Simulation summary

[LDA] ZrCu4Mg (F-43m, No. 216): volume = 13.6 Å³/atom